Calculations on Cr substituting for Cu in chalcopyrite CuAlS2 [I-42d] (1 in 10) with HSE06 yield a substitution energy of 0.17 eV.

With HSE12, we obtain for P substituting for Mo in MoO3-II [P21/m] (12.5% P) a calculated widest gap near the Fermi level of 2.967 eV, a calculated gap between filled and empty levels of 2.967 eV, a net spin moment of the cell of 1 μB and a largest spin moment on one atom of 0.673 μB. As measured, undoped MoO3 (α, orthorhombic) has a band gap of 3.0 eV (bulk, approximate value).

Calculations on rhombohedral ScVO₃(112̄0) [R3̄] (t_film = 7.7 Å) with HSE06 yield a largest spin moment on one atom of 1.985 μB.

Calculations on monoclinic CsKO [C2/m] with PBEsol yield a mean electron mass of 0.38 m_e.

With rev-vdW-DF2, we obtain for a (001)-oriented slab of LaPdIn₂ (approximately 11 Å thick, with Cd on the outermost In sites) a calculated band gap of 0.00 eV.

With B1WC, we obtain for Ag substituting for Cu in delafossite CuAlO2 [R-3m] (1 in 16) a calculated widest gap near the Fermi level of 3.315 eV and a calculated gap between filled and empty levels of 3.315 eV.

With BEEF-vdW, we obtain for Zn_Cu (next to 3 Ag and 9 Cu) in rhombohedral Ag₃Cu₂ [R3̄m] (substituted fraction x = 1/16) (remark: doubtful: it includes the strain energy of another functional's geometry) a substitution energy of -0.32 eV.

Calculations on Sr_Ca in tetragonal CaGa₄ [I4/mmm] (substituted fraction x = 1/9) with PBEsol yield a substitution energy of -0.25 eV.

With BLYP, we obtain for tetragonal Cu₂CdSnBi₂ [P4̄m2] (remark: doubtful) a density of states within about 0.4 eV of the Fermi level of 0.407 states/eV per atom and an energy of mixing from CuSnBi and CuCdBi in the F-43m structure of 13.68 meV/atom.

Calculations on neutral V_La in monoclinic LaAlGeO₅ [C2/c] (simulation box of 32 atoms) with HSE06 yield a mean outward shift of the defect site's first shell of neighbours of 0.104 Å and a largest shift of a host atom of 0.369 Å.

Calculations on the (110) surface of Nb5Mo [P4/mmm] (6.9 Å film) with HISS yield a density of states within about 0.2 eV of the Fermi level of 0.784 states/eV per atom.

Calculations on tetragonal Pt₈Ni(100) [I4/mmm] (t_film = 4.1 Å) with HSE06 yield a net moment of 0.69 μB/atom.

Calculations on monoclinic Sc₂Mo₂C₃(001) [C2/m] (t_film = 15.5 Å) with LDA yield a density of states within about 0.2 eV of the Fermi level of 0.564 states/eV per atom.

Calculations on monoclinic Al₅GaSe₆ [Cm] with r2SCAN+D3(BJ) yield a density of 3.767 g/cm³, a mean distance to the nearest neighbour of 2.441 Å, a lattice constant a of 6.507 Å, a lattice constant b of 11.27 Å, a lattice constant c of 8.439 Å and a β of the conventional cell of 104.9 °.

Calculations on the (111) surface of L12 TiAl3 [Pm-3m] (4.6 Å film) with r2SCAN yield a density of states within about 0.2 eV of the Fermi level of 0.631 states/eV per atom.

With HISS+SOC, we obtain for monoclinic Sr₂VN₃(001) [C2/c] (t_film = 12.2 Å) an electron affinity of 1.46 eV.